Computed values

formula	space group	system	method	remark	substitution energy E_sub [eV]
Y₃Sc₃In₂N₈	Pm	Pb substituting for In (site 1 of 2), substitution level 1/4	optB86b-vdW	doubtful: it includes the strain energy of another functional's geometry	1.97
Hf₃Ge₂	P4/mbm	Ir substituting for Ge, substitution level 1/12	HSE	-	0.42